{"compound": "CaSeO4", "space_group": "I41/a", "method": "r2SCAN", "total magnetic moment per atom [μB/atom]": 0.0}
{"compound": "Fe3Ru3Ag", "space_group": "Pmm2", "method": "r2SCAN", "remark": "the magnetic order is undecided", "total magnetic moment per atom [μB/atom]": 1.2}
{"compound": "Ba4CuInBi4", "space_group": "No. 23", "method": "r2SCAN", "total magnetic moment per atom [μB/atom]": 0.0}
{"compound": "GdRuO3 perovskite", "method": "HSE06", "remark": "the magnetic order is undecided", "total magnetic moment per atom [μB/atom]": 0.0}
{"compound": "patronite vanadium tetrasulfide", "method": "r2SCAN+rVV10", "total magnetic moment per atom [μB/atom]": 0.0}
{"compound": "NiAl2TiO6", "space_group": "No. 146", "method": "r2SCAN+U", "remark": "the magnetic order is undecided", "total magnetic moment per atom [μB/atom]": 0.2}
{"compound": "Mn2ZnAl", "space_group": "I4/mmm", "method": "r2SCAN", "remark": "the magnetic order is undecided", "total magnetic moment per atom [μB/atom]": 1.5}
{"compound": "LiScSn", "space_group": "No. 216", "method": "r2SCAN", "total magnetic moment per atom [μB/atom]": 0.0}
{"compound": "FeTa2Te6", "space_group": "No. 123", "method": "r2SCAN+rVV10", "remark": "the magnetic order is undecided", "total magnetic moment per atom [μB/atom]": 0.3}
{"compound": "Ca3CTe", "space_group": "No. 2", "method": "r2SCAN", "total magnetic moment per atom [μB/atom]": 0.0}
{"compound": "GeV2O7", "space_group": "No. 62", "method": "r2SCAN+rVV10", "total magnetic moment per atom [μB/atom]": 0.0}
{"compound": "LiInSe2", "space_group": "Pna21", "method": "r2SCAN+rVV10", "total magnetic moment per atom [μB/atom]": 0.0}
{"compound": "GdHfB4", "space_group": "No. 191", "method": "r2SCAN", "total magnetic moment per atom [μB/atom]": 0.0}
{"compound": "Pt2GaSe5F", "space_group": "No. 62", "method": "r2SCAN+rVV10", "total magnetic moment per atom [μB/atom]": 0.0}
{"compound": "InAl3N4", "space_group": "Pmn21", "method": "r2SCAN", "total magnetic moment per atom [μB/atom]": 0.0}
{"compound": "Sr3TaO5", "space_group": "No. 147", "method": "r2SCAN", "total magnetic moment per atom [μB/atom]": 0.0}